Calculations on Mn8VHf3 (Cm, No. 8) with r2SCAN meta-GGA yield a density of states at the Fermi level with spin-orbit coupling of 0.63 per eV per atom and a spin-orbit-corrected cohesive energy E_coh of 4.15 eV per atom.

Calculations on Ca3Zn2In (P4/mmm) with r2SCAN meta-GGA yield a calculated bandgap energy of 0.0 eV.

With r²SCAN shifted to the HSE06 gap, we obtain for LiCuGa2S4 (I-4) a refractive index n (λ → ∞) of 2.35, an ε∞ of 5.53, a refractive index at a wavelength of 589 nm of 2.48, a long-wavelength refractive-index anisotropy of 0.021, a birefringence (λ = 589 nm) of 0.028 and an Abbe value of 13.

With r2SCAN meta-GGA, we obtain for double perovskite ScBa2SbO6 a formation energy relative to the convex hull of 0.0 meV atom⁻¹, a cohesion energy of 5.72 eV per atom, a crystal density of 6.42 g/cm^3 and a heat of formation with spin-orbit effects included of -2.950 eV per atom. As measured, ScBa2SbO6 (tetragonal) has a density of 6.54 g/cm³.

Calculations on Ta4Cu3AgO12 (Im-3, No. 204) with r2SCAN meta-GGA yield an average partial charge on silver by Bader partitioning of 0.70 e, an average partial charge on copper by Bader partitioning of 0.85 e, an average partial charge on tantalum by Bader partitioning of 2.99 e and an average partial charge on oxygen by Bader partitioning of -1.27 e.

With r2SCAN meta-GGA, we obtain for Sn2Zr3HfN2 (P3m1, No. 156) an elastic stiffness constant C11 of 237 GPa, an elastic stiffness constant C12 of 84.8 GPa, an elastic stiffness constant C13 of 115 GPa, an elastic stiffness constant C33 of 261 GPa, an elastic stiffness constant C44 of 93.6 GPa and an elastic stiffness constant C14 of 0.1 GPa.

Calculations on Ag2Sr2AsP (P-6m2, No. 187) with r2SCAN meta-GGA yield an enthalpy of formation of -0.9 eV per atom.

Calculations on ZrAuF6 (P-1, No. 2) with r²SCAN+rVV10 yield a Pugh's ratio B/G of 2.77, a longitudinal speed of sound of 2.96 km s⁻¹, a S-wave velocity VS of 1.46 km s⁻¹, an average elastic wave velocity vm of 1.64 km s⁻¹, a θ_Debye of 199 K and a minimal lattice thermal conductivity (k_min) of 0.54 W m⁻¹ K⁻¹.

Calculations on GdTlSiS4 (P21, No. 4) with r²SCAN+rVV10 yield a thallium 6s occupation number per atom of 1.9, an occupied Tl 6s band centre relative to the VBM of -3.55 eV, a thallium 6p occupation number per atom of 0.8, a gadolinium 5d occupation number per atom of 1.7, a gadolinium 4f occupation number per atom of 7.1 and an occupied Gd 4f band centre relative to the VBM of -4.16 eV.

With r2SCAN meta-GGA, we obtain for Sr2Na3SbO6 (C2/m, No. 12) an electron band mass of 0.41 m_0.

Calculations on TbNaO2 (I41/amd, No. 141) with r2SCAN meta-GGA yield a shear modulus of 62.1 GPa, an E-modulus of 156 GPa, a Poisson's ratio (μ) of 0.26, a crystal density of 6.46 g/cm^3, a modulus of hydrostatic compression of 96.0 GPa and an elastic anisotropy index Aᵁ of 0.67.

With r²SCAN+U, we obtain for UCuBa2O6 (I4/mmm, No. 139) a barium 5p occupation number per atom of 5.9, an occupied Ba 5p band centre relative to the VBM of -11.58 eV, a copper 3d occupation number per atom of 9.2, an occupied Cu 3d band centre relative to the VBM of -3.55 eV, a uranium 6d occupation number per atom of 1.9 and an occupied U 6d band centre relative to the VBM of -3.74 eV.

Calculations on Zn2P2O7 (C2) with HSE06 hybrid DFT yield a calculated smallest direct band-gap energy Eg,dir of 6.30 eV and a calculated E_gap with SO coupling of 5.96 eV.

Calculations on K2MgWO10P2 (P41212, No. 92) with r2SCAN meta-GGA yield an absolute value of eQV_zz/h at the magnesium nucleus of 3.48 MHz, a Mg NQR frequency ν_NQR (highest line) of 0.963 MHz, a Vzz at the W nucleus of 23.2 ×10²¹ V/m², a tungsten electric field gradient (EFG) asymmetry parameter of 0.65, a Vzz at the P nucleus of 3.41 ×10²¹ V/m² and a phosphorus electric field gradient (EFG) asymmetry parameter of 0.81.

With r2SCAN meta-GGA, we obtain for Ni3AsP (P21/c, No. 14) a plasma energy of 2.64 eV, an rms electron group velocity at EF of 2.96 ×10⁵ m/s, a resistivity–mean free path product (ρλ) of 22.7 ×10⁻¹⁶ Ω m², a smallest principal plasma frequency of 2.16 eV, a largest principal plasma frequency of 3.10 eV and a ρ0λ along the best axis of 17.2 ×10⁻¹⁶ Ω m².

Calculations on YRhPd2Ga4 (R-3m) with r2SCAN meta-GGA yield a Vzz at the Y nucleus of 2.36 ×10²¹ V/m², an yttrium electric field gradient (EFG) asymmetry parameter of 0.00, a Vzz at the Pd nucleus of -1.19 ×10²¹ V/m², a palladium electric field gradient (EFG) asymmetry parameter of 0.00, an absolute value of eQV_zz/h at the palladium nucleus of 19.0 MHz and a Pd NQR frequency ν_NQR (highest line) of 5.71 MHz.